First-principles data

cubic aluminum (Fm-3m), Lomer edge dislocation, Burgers vector 1/2⟨110⟩, line along ⟨110⟩, glide plane (001), core structure: compact, dipole array with cores 42 Å apart by RPBE on PBEsol geometries (remark: not checked against measurements) => total dislocation energy per unit length, core plus elastic 0.627 eV/Å